According to AM05, Au3BiSe4 (C2/m) has a volume per atom of 22.7 Å³/atom.